Simulation summary

Within harmonic transition-state theory on rev-vdW-DF2, the reaction SiOC(CH3)(CHC(CH3)(O))* → acac* + Si* on Ru(10-11) (acac: acetylacetonate) (remark: this method missed its lab check on barriers) is found to have a log10 k_f(200 °C) in s⁻¹ of 2.9, a log10 k_f(300 °C) in s⁻¹ of 4.8, a log10 k_f(400 °C) in s⁻¹ of 6.1 and a common logarithm of the rate constant of the back reaction in s⁻¹ per site, at 300 °C and unit coverages of 0.6.

CH3C(CH)(CH3)NH2(a) → CH3C(C)(CH3)NH2(a) + H(a) on the Mo(110) facet was studied in harmonic transition-state theory on optB88-vdW//rev-vdW-DF2 (remark: the same calculation in rev-vdW-DF2 missed its lab check on barriers), where its log10 k_f(200 °C) in s⁻¹ equals 9.2, its log10 k_f(300 °C) in s⁻¹ equals 9.9, its log10 k_f(400 °C) in s⁻¹ equals 10.4 and its common logarithm of the rate constant of the back reaction in s⁻¹ per site, at 300 °C and unit coverages equals 4.7.

Within harmonic transition-state theory on rev-vdW-DF2, CH3CH2CH2C(a) → CH2CH2CH2C(a) + H(a) on the Ir(111) facet (remark: this method missed its lab check on barriers) is found to have a log10 k_f(200 °C) in s⁻¹ of 6.1, a log10 k_f(300 °C) in s⁻¹ of 7.1, a log10 k_f(400 °C) in s⁻¹ of 7.8 and a common logarithm of the rate constant of the back reaction in s⁻¹ per site, at 300 °C and unit coverages of 6.9.

NHN(a) → N2(a) + H(a) on the Rh(111) facet was studied in harmonic transition-state theory on optB88-vdW//rev-vdW-DF2 (remark: the same calculation in rev-vdW-DF2 missed its lab check on barriers; the saddle is mainly another motion than the bond's breaking), where its log10 k_f(200 °C) in s⁻¹ equals 7.2, its log10 k_f(300 °C) in s⁻¹ equals 8.4, its log10 k_f(400 °C) in s⁻¹ equals 9.2 and its common logarithm of the rate constant of the back reaction in s⁻¹ per site, at 300 °C and unit coverages equals -3.0.